compound	symmetry	system	theory	remark	substitution energy E_sub [eV]
Cu2HgSiSe4	Pmn21	Tl substituting for Hg, 1 in 4	PET-MAD-S 1.6+D3(BJ) (machine-learned potential)	-	0.2
2H-BaNiO3	#194	Ca(Ba), 1/6 substitution	r2SCAN meta-GGA	-	0.9
Ag5Al7	#6	Cd(Ag) (site 1 of 4), 1/10 substitution	DFT (PBEsol)	-	0.5
Ge3Zr5	#69	Sb(Ge) (9-fold site), 1/12 substitution	MACE-MPA-0 (machine-learned potential)	-	0.7
FOSc	#92	Se(O), 1/16 substitution	DFT-LDA	doubtful: it includes the strain energy of another functional's geometry	5.5
B11 AuTi	#129	Mg(Au), 1/16 substitution	HSE06 hybrid DFT	doubtful: it includes the strain energy of another functional's geometry	0.6
Ge3Se2Te	#156	S(Se) (site 2 of 2), 1/8 substitution	rVV10	-	-0.2
S4Se4Sn3Ta	#10	As(S) (next to 2 Sn and 1 Ta), 1/8 substitution	optB88-vdW	-	1.6